Computed values

r2SCAN run on Si: silicon with 1 C, 1 O and 1 H added, in charge state −1, structure 9a03c3 finished: energy from the start = -2.45 eV